near-interfacial V_O defect containing 2 added F atoms, a-SiO2 on a-InGaZnO4, 0.3 Å into the amorphous SiO2 from interface 1 by HISS (remark: one site in one model; involves a charge at which the stack's own anions bond to each other; the same calculation in HSE06 missed its lab check) => +2/+1 trap level above the valence band edge of amorphous InGaZnO4 0.40 eV